According to HISS, a scandium dopant on a zirconium site in m-ZrO$_2$ (net spin 2 μB at charge +1 and 1 μB at charge 0, in a metastable form at charge 0) (remark: the same atoms are lower as another defect) has a configuration-coordinate difference ΔQ between the q = +1 and q = 0 equilibrium geometries of 2.74 amu^½ Å and a maximum ionic displacement between the +1 and 0 charge states of 0.19 Å.
According to DFT-r2SCAN, Na on Ga's site in β-Ga2O3 (space group C2/m) (on the Ga site with 6 O neighbours at a mean 2.00 Å, net spin 1 μB at charge -1 and 0 μB at charge -2) has a configuration-coordinate difference ΔQ between the q = -1 and q = -2 equilibrium geometries of 1.26 amu^½ Å and a maximum ionic displacement between the -1 and -2 charge states of 0.07 Å.
According to DFT-r2SCAN, a germanium dopant on a gallium site adjacent to a lithium dopant on a gallium site in wurtzite GaN (net spin 1 μB at charge 0 and 0 μB at charge -1) has a configuration-coordinate difference ΔQ between the q = 0 and q = -1 equilibrium geometries of 1.47 amu^½ Å and a maximum ionic displacement between the 0 and -1 charge states of 0.17 Å.
According to DFT-HSE06, interstitial H near the SiO$_2$/Si(110) interface (0.3 Å into the Si from interface 1, bonded to 1 Si at charge +1, bonded to 1 Si at charge -1) (remark: one site in one model; this method missed its lab check; includes rebonding) has a configuration-coordinate difference ΔQ between the +1 and -1 charge states of 11.3 amu^½ Å.
At the DFT-HSE06 level, an yttrium dopant on an aluminum site adjacent to an oxygen vacancy defect in alpha-Al$_2$O$_3$ (space group R$\bar{3}$c) (net spin 0 μB at charge 0 and 1 μB at charge -1) shows a configuration-coordinate difference ΔQ between the q = 0 and q = -1 equilibrium geometries of 1.86 amu^½ Å and a maximum ionic displacement between the 0 and -1 charge states of 0.17 Å.
At the DFT-HSE06 level, interstitial Ga near the interface of amorphous Al2O3 on amorphous InGaZn4O7 (0.2 Å into the amorphous Al2O3 from interface 1, bonded to 4 O at charge +3, bonded to 3 O + 2 Zn at charge +1) (remark: one site in one model; one charge is only metastable; includes a wider rearrangement of the stack; the defect moves or rebonds away from this site; not converged with the cell's size; its depth differs with its charge; this method missed its lab check; includes rebonding) shows a configuration-coordinate difference ΔQ between the +3 and +1 charge states of 27.5 amu^½ Å.
At the HISS level, a magnesium dopant on a titanium site in anatase (TiO$_2$) (net spin 2 μB at charge +2 and 1 μB at charge +1) (remark: the same atoms are lower as another defect) shows a configuration-coordinate difference ΔQ between the q = +2 and q = +1 equilibrium geometries of 2.38 amu^½ Å and a maximum ionic displacement between the +2 and +1 charge states of 0.18 Å.
According to DFT-HSE06, Zn on In's site next to a vacancy of In in bixbyite In2O3 (space group Ia-3) (on the In site with 6 O neighbours at a mean 2.18 Å and the In site with 6 O neighbours at a mean 2.19 Å, net spin 3 μB at charge +1 and 2 μB at charge 0) (remark: the same atoms are lower as another defect; the spin is unsure) has a configuration-coordinate difference ΔQ between the q = +1 and q = 0 equilibrium geometries of 2.90 amu^½ Å and a maximum ionic displacement between the +1 and 0 charge states of 0.16 Å.